DFT results

At the r²SCAN level, Co at the Ir(111)/α-quartz SiO$_2$(0001) coincidence interface with O-terminated SiO$_2$ (most stable interstitial site, one solute atom per 0.83 nm², matched at 13:4 surface cells, rotated by 13.9°, SiO2 strained by -0.4% and -0.4%) (remark: not checked against measurements; an idealized interface, with no sites tried inside the SiO2; the partner has distorted) shows an E$_{seg}$ relative to a substitutional site in bulk Ir (negative if bound) of -1.34 eV.

At the r²SCAN level, Al at the coincidence interface of Ir(111) with N-terminated wurtzite AlN(000-1) (one solute atom per 0.77 nm², matched at 4:3 surface cells, rotated by 30°, AlN strained by 1% and 1%) (remark: not checked against measurements; an idealized interface, with no sites tried inside the AlN) shows an energy change on moving the solute from a substitutional site in bulk Ir to the most stable segregation site of -0.70 eV.

At the GGA-PBEsol level, Ta at the coincidence interface of Ir(111) with Al-terminated α-Al2O3(0001) (one solute atom per 0.77 nm², matched at 3:1 surface cells, rotated by 30°, Al2O3 strained by -1.1% and -1.1%) (remark: not checked against measurements; an idealized interface, with no sites tried inside the Al2O3; the cell's two interfaces act on each other across the thin layer) shows an energy change on moving the solute from a substitutional site in bulk Ir to the most stable segregation site of -0.49 eV.

According to r²SCAN+rVV10, Al at the coincidence interface of Ir(111) with two sheets of graphene (one solute atom per 0.83 nm², matched at 13:16 surface cells, rotated by 13.9°, graphene strained by -0.5% and -0.5%) (remark: not checked against measurements; an idealized interface, with no sites tried inside the graphene) has an energy change on moving the solute from a substitutional site in bulk Ir to the most stable segregation site of -0.46 eV.

At the RPBE level, tungsten at the coincidence-lattice interface of iridium (111) with the nitrogen-terminated (111) face of TiN (one solute atom per 1.02 nm², matched at 16:13 surface cells, rotated by 13.9°, TiN strained by 0.8% and 0.8%) (remark: not checked against measurements; an idealized interface, with no sites tried inside the TiN) shows an energy change on moving the solute from a substitutional site in bulk Ir to the most stable segregation site of -0.35 eV.

According to r²SCAN, Cu at the coincidence interface of Ir(111) with bcc Ta(110) (substituting on the most open Ir site, one solute atom per 0.77 nm², matched at 6:5 surface cells, rotated by 19.5°, Ta strained by 0.8% and -1.3%) (remark: not checked against measurements; an idealized interface, with no sites tried inside the Ta) has an E$_{seg}$ relative to a substitutional site in bulk Ir (negative if bound) of 0.13 eV.

At the r²SCAN level, Ru at the Σ5 (001) twist grain boundary in fcc Ir (substituting on the most compressed Ir site, one solute atom per 0.74 nm²) (remark: this method missed its lab check) shows an E$_{seg}$ relative to a substitutional site in bulk Ir (negative if bound) of -0.01 eV.

According to RPBE, Ti at the coincidence interface of Ir(111) with Ti(0001) (one solute atom per 1.02 nm², matched at 16:13 surface cells, rotated by 13.9°, Ti strained by 2.7% and 2.7%) (remark: not checked against measurements; an idealized interface, with no sites tried inside the Ti; the interface's composition is only metastable) has an energy change on moving the solute from a substitutional site in bulk Ir to the most stable segregation site of 0.17 eV.